Simulation summary

According to r²SCAN+rVV10, methoxo(methyl)bis(methylcyclopentadienyl)hafnium adsorbed on bare cubic TaN(100), distorted (1.54 nm² cell) (remark: a structure isn't fully relaxed; its electronic state is in doubt; the ideal slab's distortion is peculiar to this cell) has a closest approach of the molecule's Hf to any surface N atom of 2.16 Å, a closest approach of the molecule's O to any surface Ta atom of 2.12 Å, a closest approach of the molecule's C to any surface Ta atom of 2.62 Å, an adsorption-induced elongation of the molecule's longest-stretched Hf-O bond of 19 % and a sum of the Bader net atomic charges over the adsorbed molecule of -0.16 e.
According to r²SCAN+rVV10, (cyclopentadienyl)tris(dimethylamido)hafnium adsorbed on bare TiN(100) surface (1.16 nm² cell) (remark: crowded by its periodic images) has a closest approach of the molecule's Hf to any surface N atom of 2.29 Å, a closest approach of the molecule's N to any surface Ti atom of 2.27 Å, an adsorption-induced elongation of the molecule's longest-stretched Hf-N bond of 13 % and a sum of the Bader net atomic charges over the adsorbed molecule of -0.29 e.